Computed values

Crystal & Symmetry & Case & Theory & Remark & θ$_{min}$ at the Ga core [deg] & Largest bond angle in the Ga core [deg] & Minimum relative change in atomic Voronoi volume at the Ga core, relative to bulk [%] & Most positive relative deviation of an atom's Voronoi cell volume from its bulk value at the Ga core [%] \\
\hline
gallium mononitride & No. 186 & 1/6⟨2-203⟩ Frank–Shockley partial, Burgers vector 1/6⟨2-203⟩, line along ⟨11-20⟩, fault plane (0001), core structure: 5/7 ring, with every atom fourfold, dipole array with cores 16 Å apart & r2SCAN & not checked against measurements & 85 & 132 & -7.6 & 21.1 \\